Q: What does DFT (r2SCAN) give for a Ga atom (bonded to 4 O; 2.38 Å from the defect) at interstitial H (charge -1; as a hydroxyl; nearest metals Ga at 2.4 Å, Zn at 2.7 Å, In at 2.7 Å, Ga at 2.9 Å and Ga at 3.0 Å) in amorphous-phase InGaZnO4 (remark: not checked against measurements; a learned potential made the glass; metals trap two of the electrons, and in HSE06 such forms are almost never as stable as charge +1; includes a lasting rearrangement of the glass; without the cell's charged background, about 0.2 eV higher per unit of positive charge; with the core hole its sign may differ)?
A: The initial-state Ga 1s core-level shift (CLS) from the mean Ga binding energy in the defect-free film is 0.08 eV and the initial-state gallium 1s core-electron binding energy minus that of the same atom without the defect is 0.00 eV.